DFT results

- nickel monoaluminide (Pm-3m), free-standing 0.72 nm thick (100) film, 5 atomic layers, both faces Al-terminated, with 6.1 Cl atoms/nm² adsorbed in an ordered layer on the top face: RPBE on rescaled r2SCAN geometries N(E_F) per atom of the conductor 0.463 states/(eV atom)
- TaN (P-6m2), randomly placed O atoms on N sites, 2.9 per 100 lattice sites, or 6% of the N sites: DFT (PBEsol) electronic density of states at the Fermi energy, N(E_F) 0.065 states/(eV atom)
- aluminium (Fm-3m), free-standing 0.8 nm thick (100) film, 4 atomic layers: RPBE on rescaled r2SCAN geometries electronic density of states at the Fermi energy, N(E_F) 0.444 states/(eV atom)
- zirconium trialuminide (I4/mmm), randomly placed Al atoms on Zr sites, D023 structure, 5.8 per 100 lattice sites, or 23% of the Zr sites: LDA on PBEsol geometries electronic density of states at the Fermi energy, N(E_F) 0.36 states/(eV atom)
- platinum (Fm-3m), free-standing 0.63 nm diameter [100] nanowire, 8 atoms per repeat: RPBE on rescaled PBEsol geometries electronic density of states at the Fermi energy, N(E_F) 2.33 states/(eV atom)
- Ir (Fm-3m), free-standing 0.22 nm thick (111) film, 1 atomic layer: DFT (r2SCAN) (remark: the relaxation wasn't fully converged; magnetic here, unlike the bulk, perhaps spuriously) electronic density of states at the Fermi energy, N(E_F) 1.49 states/(eV atom)
- tungsten monocarbide (P-6m2), randomly placed C vacancies, 11.8 per 100 lattice sites, or 24% of the C sites: r2SCAN on PBEsol geometries electronic density of states at the Fermi energy, N(E_F) 0.35 states/(eV atom)
- titanium monoaluminide (P4/mmm), free-standing 0.7 nm thick (110) film, indices of the four-atom cell, 5 atomic layers, both faces Al-terminated: DFT (r2SCAN) (remark: magnetic here, unlike the bulk, perhaps spuriously; functionals differ widely on its moments) electronic density of states at the Fermi energy, N(E_F) 0.625 states/(eV atom)
- tungsten silicide (I4/mmm), free-standing 0.57 nm diameter [100] nanowire, 6 atoms per repeat, as W2Si4: DFT (r2SCAN) (remark: partly reconstructed from the ideal cut) smearing-broadened DOS(E_F) for an in-gap Fermi level 0.153 states/(eV atom)
- molybdenum monophosphide (P-6m2), free-standing 1.58 nm diameter [2-1-10] nanowire, 44 atoms per repeat, as Mo22P22: DFT (r2SCAN) (remark: magnetic here, unlike the bulk, perhaps spuriously; functionals differ widely on its moments) electronic density of states at the Fermi energy, N(E_F) 0.559 states/(eV atom)
- copper dialuminide (I4/mcm), free-standing 1.48 nm diameter [100] nanowire, 72 atoms per repeat, as Al48Cu24: RPBE on rescaled r2SCAN geometries (remark: partly reconstructed from the ideal cut) electronic density of states at the Fermi energy, N(E_F) 0.278 states/(eV atom)
- AlIr (Pm-3m), free-standing 0.44 nm diameter [111] nanowire, 6 atoms per repeat, as Al3Ir3: PBEsol on rescaled r2SCAN geometries electronic density of states at the Fermi energy, N(E_F) 1.16 states/(eV atom)